Simulation summary

trigonal Ca2CN2F2 (P-3m1) was studied in r2SCAN meta-GGA, where its strongest infrared line wavenumber equals 2151 cm^-1, its intensity of the strongest infrared line equals 1679 km/mol, its total integrated IR intensity equals 3636 km/mol and its highest infrared-active longitudinal optical mode frequency equals 2217 cm^-1.
Within r2SCAN meta-GGA, orthorhombic GaBaF5 (P2_12_12_1) is found to have a n (E ∥ a) of 1.517, a refractive index for polarisation parallel to the b-axis of 1.528 and a refractive index for light polarized along the c axis of 1.537.
4H-ZnS (P6_3mc) was studied in r2SCAN meta-GGA (remark: signs depend on the cell's orientation), where its EO coefficient r33 equals -2.03 pm/V, its EO coefficient r13 equals 0.96 pm/V and its EO coefficient r51 equals 0.96 pm/V.
Within r2SCAN+rVV10, rhombohedral ZnRb2Cs2As2 (R-3m) (T = 300 K) is found to have a phonon frequency at 50% of cumulative κ_lat (grain size 100 nm) of 28 cm^-1 and a phonon frequency at 90% of cumulative κ_lat (grain size 100 nm) of 64 cm^-1.
1T-NiTe2 (P-3m1) was studied in r2SCAN meta-GGA, where its phonon energy ħω below which 50% of the resistivity ρ(77 K) arises equals 10 meV.
4H-RhBaO3 was studied in r2SCAN meta-GGA, where its E_form equals -1.85 eV atom⁻¹.
alpha-VLi7N4 (T = 600 K) was studied in r2SCAN meta-GGA, where its third-order force as a percentage of the second-order force for classical thermal displacements equals 23, its percentage contribution of four-phonon processes to the scattering of heat-carrying phonons equals 24 and its percentage of κ_lat carried by phonon coherences equals 39.
Within r2SCAN meta-GGA, α-Pt2Si is found to have an electron–phonon coupling constant λ of 0.26, a relative contribution of the three lowest phonon branches to λ of 72 %, a superconducting transition temperature of 0.00 K, an anisotropic superconducting transition temperature of 0.26 K, an electronic heat capacity coefficient renormalised by electron-phonon coupling of 2.1 mJ/(K² mol of formula units) and a density of states at the Fermi level for both spins of 0.24 per eV per atom.
Ca6SeS5 (C2/m) (at 600 K) was studied in r2SCAN meta-GGA, where its median free path of the heat carriers equals 24 nm, its median group velocity vg of the heat carriers equals 3.2 km s⁻¹ and its median lifetime of heat-carrying phonons equals 7.3 ps.
monoclinic FeNaGe2O6 (C2/c) was studied in r2SCAN+U, where its mean on-site interatomic force constant (IFC) for Na equals 48 N/m, its mean on-site interatomic force constant (IFC) for Fe equals 249 N/m, its mean on-site interatomic force constant (IFC) for Ge equals 583 N/m and its mean on-site interatomic force constant (IFC) for O equals 266 N/m.
monoclinic YSiS3 (P2_1/c) was studied in r2SCAN meta-GGA, where its αe equals 3.24, its polaron binding energy for electrons equals 105 meV, its electron polaron mass equals 4.9 m₀, its hole Fröhlich parameter αh equals 2.20, its polaron binding energy for holes equals 71 meV and its hole effective mass including the polaron correction equals 1.9 m₀.
orthorhombic YLaS3 (Pnma) (T = 300 K) was studied in r2SCAN meta-GGA, where its phononic part of the thermal conductivity equals 2.6 W/mK, its kL (no isotope scattering) equals 2.6 W/mK, its polycrystalline lattice thermal conductivity (100 nm grain size) equals 1.9 W/mK, its lattice contribution to the thermal diffusivity equals 1.6 mm²/s, its isochoric heat capacity per unit volume equals 1.64 MJ/(m³ K) and its specific-heat-weighted anharmonic phonon linewidth in percent of frequency equals 2.2.
Mobile electrons in orthorhombic In3TlF10 (Pmma) was studied in HSE06+SOC, where its thermopower at 600 K for a doping level of 1e+18 cm⁻³ equals -623 μV K⁻¹, its thermopower at 600 K for a doping level of 1e+19 cm⁻³ equals -425 μV K⁻¹, its thermopower at 600 K for a doping level of 1e+20 cm⁻³ equals -232 μV K⁻¹ and its thermopower at 600 K for a doping level of 1e+21 cm⁻³ equals -65 μV K⁻¹.
Bi2OS2 (Cmc21) was studied in r2SCAN meta-GGA, where its phonon contribution to the Helmholtz free energy (T = 50 K) equals 32 meV per atom, its phonon contribution to the Helmholtz free energy (T = 100 K) equals 27 meV per atom, its phonon contribution to the Helmholtz free energy (T = 200 K) equals 5 meV per atom, its phonon contribution to the Helmholtz free energy (T = 298 K) equals -27 meV per atom, its phonon contribution to the Helmholtz free energy (T = 600 K) equals -168 meV per atom and its phonon contribution to the Helmholtz free energy (T = 1000 K) equals -414 meV per atom.
Within r2SCAN meta-GGA, chalcopyrite ZnGeP2 is found to have a per-axis rms displacement of Zn atoms from equilibrium at 0 K of 0.045 Å, a per-axis rms displacement of Ge atoms from equilibrium at 0 K of 0.039 Å and a per-axis rms displacement of P atoms from equilibrium at 0 K of 0.047 Å.
Within r2SCAN meta-GGA, monoclinic PuSr2NaO6 (P2_1/c) (T = 300 K) is found to have a κL along a in a single 100 nm grain of 1.9 W/mK, a lattice thermal conductivity along the b axis within a single 100 nm grain of 1.7 W/mK and a lattice contribution to the thermal conductivity along c within one grain of size 100 nm of 1.8 W/mK.
tetragonal Ta2Ba3O7 (I4/mmm) was studied in r2SCAN meta-GGA, where its Ba-projected ⟨ωph⟩ equals 105 cm^-1, its Ta-projected ⟨ωph⟩ equals 176 cm^-1 and its O-projected ⟨ωph⟩ equals 387 cm^-1.
Within r2SCAN and r2SCAN+rVV10, monoclinic TeSe5 (C2) is found to have a refractive index for polarisation parallel to the b-axis of 3.296, a RI for light linearly polarised in the direction θ = 81° (from z), φ = 180° (from x) of 3.309 and a RI for light linearly polarised in the direction θ = 9° (from z), φ = 0° (from x) of 4.095.
Pb 4f7/2 in tetragonal Ti3ZrPb4O12 (I4mm) was studied in HSE06 hybrid DFT, where its core-electron binding energy (CEBE) measured from the VB top equals 135.06 eV.
orthorhombic La4O4SeS2 (Amm2) was studied in r2SCAN meta-GGA, where its per-axis rms displacement of La atoms from equilibrium at 298 K equals 0.076 Å, its per-axis rms displacement of O atoms from equilibrium at 298 K equals 0.087 Å, its per-axis rms displacement of Se atoms from equilibrium at 298 K equals 0.097 Å and its per-axis rms displacement of S atoms from equilibrium at 298 K equals 0.107 Å.
trigonal CaGeSeO6 (P312) was studied in r2SCAN meta-GGA, where its highest infrared-active longitudinal optical mode frequency equals 769 cm^-1.
hexagonal CuLuO2 (P6_3/mmc) was studied in r2SCAN meta-GGA, where its phonon contribution to the Helmholtz free energy (T = 50 K) equals 55 meV per atom, its phonon contribution to the Helmholtz free energy (T = 100 K) equals 51 meV per atom, its phonon contribution to the Helmholtz free energy (T = 200 K) equals 37 meV per atom, its phonon contribution to the Helmholtz free energy (T = 298 K) equals 14 meV per atom, its phonon contribution to the Helmholtz free energy (T = 600 K) equals -94 meV per atom and its phonon contribution to the Helmholtz free energy (T = 1000 K) equals -293 meV per atom.
rhombohedral GaZnPS (R3m) was studied in r2SCAN meta-GGA, where its E_form equals -0.73 eV atom⁻¹.
chalcopyrite SnCdSb2 (T = 300 K) was studied in r2SCAN+rVV10, where its κL along a in a single 100 nm grain equals 2.3 W/mK, its lattice thermal conductivity along the b axis within a single 100 nm grain equals 2.3 W/mK and its lattice contribution to the thermal conductivity along c within one grain of size 100 nm equals 2.2 W/mK.
monoclinic SnNa2O3 (C2/c) (T = 300 K) was studied in r2SCAN meta-GGA, where its phononic part of the thermal conductivity equals 5.7 W/mK, its kL (no isotope scattering) equals 5.7 W/mK, its polycrystalline lattice thermal conductivity (100 nm grain size) equals 4.2 W/mK, its lattice contribution to the thermal diffusivity equals 2.0 mm²/s, its isochoric heat capacity per unit volume equals 2.79 MJ/(m³ K) and its specific-heat-weighted anharmonic phonon linewidth in percent of frequency equals 1.7.
Within r2SCAN+SOC, tetragonal SmTe2 (P4/nmm) (remark: The undoped crystal's own electrons and holes change the coefficient by 10 μV/K or more up to 10²⁰ per cm³ at 300 K, up to 10²¹ at 600 K and up to 10²¹ at 900 K, and the second set's often at heavier doping and lower temperature too. Those values hang on the overlap, and on giving electrons and holes the same relaxation time. r2SCAN can close a real gap) is found to have an intrinsic Saa(300 K) of 1 μV K⁻¹, an intrinsic Saa(600 K) of 2 μV K⁻¹, an intrinsic Saa(900 K) of 2 μV K⁻¹, an intrinsic Seebeck coefficient along the c axis at room temperature of -29 μV K⁻¹, an intrinsic Seebeck coefficient along the c axis at 600 K of -42 μV K⁻¹ and an intrinsic Seebeck coefficient along the c axis at 900 K of -49 μV K⁻¹.
Gd(SeO3)Cl (Pnma) was studied in r2SCAN meta-GGA, where its phonon cutoff frequency equals 897 cm^-1, its maximum ωLO(Γ) equals 897 cm^-1, its mean vibrational frequency equals 297 cm^-1, its equivalent Debye temperature for the first phonon frequency moment equals 569 K, its width of the largest phonon bandgap equals 106 cm^-1 and its energy of zero-point lattice vibrations equals 55.2 meV per atom.
Within r2SCAN and HSE06, monoclinic RuAg3Ca2O6 (C2/m) is found to have an ε(0) of 10.1.
Within r2SCAN+U, h-MnYO3 (P6_3cm) (T = 600 K) is found to have a frequency below which phonons contribute 50% of κL of 66 cm^-1 and a frequency below which phonons contribute 90% of κL of 178 cm^-1.
Within r2SCAN+U, rhombohedral MnTiB2O6 (R-3) is found to have a phonon contribution to the Helmholtz free energy (T = 50 K) of 99 meV per atom, a phonon contribution to the Helmholtz free energy (T = 100 K) of 98 meV per atom, a phonon contribution to the Helmholtz free energy (T = 200 K) of 93 meV per atom, a phonon contribution to the Helmholtz free energy (T = 298 K) of 81 meV per atom, a phonon contribution to the Helmholtz free energy (T = 600 K) of 17 meV per atom and a phonon contribution to the Helmholtz free energy (T = 1000 K) of -120 meV per atom.
Mobile electrons in cubic AgBa4Sb3O12 (Im-3m) was studied in r2SCAN+SOC (remark: The undoped crystal's own electrons and holes change the coefficient by 10 μV/K or more up to 10¹⁸ per cm³ at 600 K and up to 10¹⁹ at 900 K, and the second set's often at heavier doping and lower temperature too. Those values hang on the gap, and on giving electrons and holes the same relaxation time. r2SCAN usually makes a gap too narrow. HSE06 gives these bands a gap of 1.23 eV), where its thermopower at 900 K for a doping level of 1e+18 cm⁻³ equals -194 μV K⁻¹, its thermopower at 900 K for a doping level of 1e+19 cm⁻³ equals -210 μV K⁻¹ and its thermopower at 900 K for a doping level of 1e+20 cm⁻³ equals -106 μV K⁻¹.
BaBe(PO4)F (Cc) was studied in r2SCAN meta-GGA, where its strongest infrared line wavenumber equals 1015 cm^-1, its intensity of the strongest infrared line equals 602 km/mol, its total integrated IR intensity equals 4937 km/mol and its highest infrared-active longitudinal optical mode frequency equals 1155 cm^-1.